Computed values

formula; symmetry; system; method; remark; result
Pt1 Ru1 W2(100) slab; I4/mmm, tetragonal; 7.8 Å slab; LDA; -; electron work function 4.72 eV
ordered LaGa₀.₅Al₂.₅; Amm2, orthorhombic; -; r2SCAN; -; "lattice constant a 4.541 Å; lattice parameter b 6.700 Å; cell parameter along the c axis 11.71 Å"
La2 Lu1 O9 Y3; P3m1, trigonal; neutral lithium interstitial, 45 atoms per supercell, pure elements as reference; r2SCAN+D3(BJ)-ATM; doubtful: it includes the strain energy of another functional's geometry; formation energy E_f 1.71 eV
Mg4 O5 V1; I4/m, tetragonal; -; rMS-RPBEl; not the ground state; electron band mass 0.35 m0
As1 Bi1 Cu6 Te8; Amm2, orthorhombic; -; PBEsol; -; "DOS near EF (about ±0.4 eV) 0.480 states/eV per atom; Cu₃AsTe₄–Cu₃BiTe₄ mixing energy (I4̄2m endmembers as reference) 5.743 meV/atom"
ordered Cd₀.₄Zn₀.₆S(010) slab; Cm, monoclinic; 7.8 Å slab; PBEsol; -; computed E_gap 2.07 eV
SrZn2F6; C2/m; (010) surface, 4.0 Å film; HISS; -; electron affinity χ 2.30 eV
Cu1 Rh1 Se4(100) slab; P2/m, monoclinic; 14.4 Å slab; HSE06; -; electron work function 6.22 eV